r2SCAN+rVV10 with HSE06 band edges predicts that Cu(100) [Fm-3m] deposited on LaAlO3(100) [Pm-3m] (remark: this method failed a lab check: a barrier's change between two metals on one substrate) has a Schottky barrier Φ_n of 1.60 eV and a Schottky barrier Φ_p of 3.27 eV.
r2SCAN+rVV10 with HSE06 band edges predicts that YH2(111) [Fm-3m] deposited on MoSe2(0001) [P63/mmc], lattice match 2 (remark: this method failed a lab check: a barrier's change between two metals on one substrate) has a Schottky barrier Φ_n of 0.432 eV and a Schottky barrier Φ_p of 0.969 eV.
r2SCAN+rVV10 with HSE06 band edges gives WC(10-10) [P-6m2] deposited on CaAgP(10-10) [P-62m] (remark: this method failed a lab check: a barrier's change between two metals on one substrate) a Schottky barrier Φ_n of -0.266 eV and a Schottky barrier Φ_p of 0.408 eV.
r2SCAN+rVV10 with HSE06 band edges predicts that SrMg(110) [Pm-3m] deposited on PbTiO3(100) [P4mm] (remark: this method failed a lab check: a barrier's change between two metals on one substrate) has a Schottky barrier Φ_n of 0.201 eV and a Schottky barrier Φ_p of 2.66 eV.